{"compound": "V3O5", "space_group": "P-1", "measured": "V3O5 (P2/c): optical gap 0.62 eV (298 K)", "method": "HSE", "theoretical band gap [eV]": 1.8}
{"compound": "MnSbS2Cl", "space_group": "C2/m", "method": "r²SCAN", "electron mass (along b) [m_e]": 0.22, "electron mass (at 24° from the normal to the ab plane) [m_e]": 1.1, "electron mass (at 13° from [10−1]) [m_e]": 5.4}